DFT results

trigonal RhOSe (space group P$\bar{3}$, trigonal) / r2SCAN+rVV10 (remark: the magnetic order is undecided) / maximum on-site magnetic moment 0.20 μB / spontaneous magnetization 0.05 T / magnitude of the spin polarization at the Fermi level 22 % / E(lowest non-FM order) − E(FM) 0.0 meV per magnetic atom
tetragonal SnCr$_2$ (space group P4/nmm, tetragonal) / r2SCAN+rVV10 / maximum on-site magnetic moment 3.02 μB / spontaneous magnetization 0.00 T / magnitude of the spin polarization at the Fermi level 0.00 %
monoclinic BeCo$_3$FeB (space group C2, monoclinic) / r²SCAN / maximum on-site magnetic moment 2.74 μB / spontaneous magnetization 1.49 T / magnitude of the spin polarization at the Fermi level 47 % / E(lowest non-FM order) − E(FM) 110 meV per magnetic atom
trigonal Sn$_2$MnHf (space group P$\bar{3}$m1, trigonal) / r²SCAN / maximum on-site magnetic moment 3.63 μB / spontaneous magnetization 0.39 T / magnitude of the spin polarization at the Fermi level 21 % / E(lowest non-FM order) − E(FM) 13 meV per magnetic atom
cubic Sn$_7$InPd$_8$VHf$_7$ (space group F$\bar{4}$3m, cubic) / r²SCAN / maximum on-site magnetic moment 1.72 μB / spontaneous magnetization 0.00 T / E(lowest non-FM order) − E(FM) -47 meV per magnetic atom
hexagonal V$_3$Ti$_2$P$_5$ (space group P$\bar{6}$m2, hexagonal) / r2SCAN+rVV10 / maximum on-site magnetic moment 1.34 μB / spontaneous magnetization 0.00 T / magnitude of the spin polarization at the Fermi level 0.00 % / E(lowest non-FM order) − E(FM) -87 meV per magnetic atom
monoclinic VCa$_5$P$_4$ (space group Cm, monoclinic) / r²SCAN / maximum on-site magnetic moment 0.99 μB / spontaneous magnetization 0.00 T / magnitude of the spin polarization at the Fermi level 0.00 %
Ni3Pd4Ag (space group P4/mmm) / r²SCAN (remark: the magnetic order is undecided) / maximum on-site magnetic moment 1.01 μB / spontaneous magnetization 0.41 T / magnitude of the spin polarization at the Fermi level 73 % / E(lowest non-FM order) − E(FM) 1 meV per magnetic atom
tetragonal NiMn$_3$ (space group P$\bar{4}$m2, tetragonal) / r²SCAN (remark: the magnetic order is undecided) / maximum on-site magnetic moment 3.63 μB / magnitude of the spin polarization at the Fermi level 0.00 % / E(lowest non-FM order) − E(FM) -220 meV per magnetic atom
tetragonal V$_2$AlO$_4$ (space group I4$_1$md, tetragonal) / r2SCANh / maximum on-site magnetic moment 1.81 μB / spontaneous magnetization 0.00 T / E(lowest non-FM order) − E(FM) -229 meV per magnetic atom
cubic Cr$_4$GaNaS$_8$ (space group F$\bar{4}$3m, cubic) / r²SCAN / maximum on-site magnetic moment 2.75 μB / spontaneous magnetization 0.00 T / E(lowest non-FM order) − E(FM) -3 meV per magnetic atom
trigonal ZrCaO (space group P3m1, trigonal) / r²SCAN (remark: the magnetic order is undecided) / maximum on-site magnetic moment 0.21 μB / spontaneous magnetization 0.01 T / magnitude of the spin polarization at the Fermi level 17 % / E(lowest non-FM order) − E(FM) 0.0 meV per magnetic atom
trigonal CuCoVTiCa (space group P$\bar{3}$m1, trigonal) / r²SCAN (remark: the magnetic order is undecided) / maximum on-site magnetic moment 1.32 μB / spontaneous magnetization 0.10 T / magnitude of the spin polarization at the Fermi level 38 % / E(lowest non-FM order) − E(FM) 2 meV per magnetic atom
monoclinic TiU$_2$C$_2$ (space group C2/m, monoclinic) / r²SCAN (remark: the magnetic order is undecided) / maximum on-site magnetic moment 0.10 μB / spontaneous magnetization 0.01 T / magnitude of the spin polarization at the Fermi level 4 % / E(lowest non-FM order) − E(FM) 0.0 meV per magnetic atom
orthorhombic IrGd$_2$O$_5$ (space group Pnma, orthorhombic) / r²SCAN / maximum on-site magnetic moment 6.86 μB / spontaneous magnetization 0.00 T / E(lowest non-FM order) − E(FM) -18 meV per magnetic atom
Al3O5 (space group Immm) / r²SCAN / maximum on-site magnetic moment 0.70 μB / spontaneous magnetization 0.00 T / E(lowest non-FM order) − E(FM) -2 meV per magnetic atom
TlRuO4 (space group P-1) / r2SCAN+U / maximum on-site magnetic moment 1.41 μB / spontaneous magnetization 0.00 T / E(lowest non-FM order) − E(FM) -154 meV per magnetic atom
tetragonal NiBO$_2$ (space group I$\bar{4}$2d, tetragonal) / r2SCAN+U / maximum on-site magnetic moment 0.93 μB / spontaneous magnetization 0.37 T / E(lowest non-FM order) − E(FM) 3 meV per magnetic atom
cubic Ru$_2$Ti$_2$Cu$_3$O$_{12}$ (space group Pn$\bar{3}$, cubic) / r2SCAN+U / maximum on-site magnetic moment 1.42 μB / spontaneous magnetization 0.18 T
hexagonal Au$_2$Cu$_3$Ti (space group P$\bar{6}$2m, hexagonal) / r²SCAN (remark: the magnetic order is undecided) / maximum on-site magnetic moment 0.16 μB / spontaneous magnetization 0.04 T / magnitude of the spin polarization at the Fermi level 7 % / E(lowest non-FM order) − E(FM) 2 meV per magnetic atom
Bi2NiO5 (space group P212121) / r2SCAN+U+rVV10 / maximum on-site magnetic moment 1.68 μB / spontaneous magnetization 0.00 T / E(lowest non-FM order) − E(FM) -15 meV per magnetic atom
Mn2SnSiO6 (space group Cmmm) / r2SCAN+U+rVV10 / maximum on-site magnetic moment 4.13 μB / spontaneous magnetization 0.00 T / E(lowest non-FM order) − E(FM) -37 meV per magnetic atom
trigonal Ir$_2$Ba$_2$S$_5$ (space group P3, trigonal) / r²SCAN / maximum on-site magnetic moment 0.12 μB / spontaneous magnetization 0.01 T / magnitude of the spin polarization at the Fermi level 33 % / E(lowest non-FM order) − E(FM) 9 meV per magnetic atom
calcite-type FeBO$_3$ / r2SCAN+U+rVV10 / maximum on-site magnetic moment 4.05 μB / spontaneous magnetization 0.00 T / E(lowest non-FM order) − E(FM) -114 meV per magnetic atom; vs lab value: ordered moment = 4.7 μB (for Fe, 77 K), saturation magnetisation = 0.0115 T (300 K, weak net magnetisation of antiferromagnet)